aluminum nitride (AlN), Li_Al-Sc_Al pair, charge -2, atom: Li with 4 N at 2.00 to 2.06 Å, part of the defect | HSE06 ΔSCF on r2SCAN geometries (remark: such values missed their lab check, which had only other elements) | core-level Li 1s binding-energy shift (relative to Li on Al's site at charge -2) 0.06 eV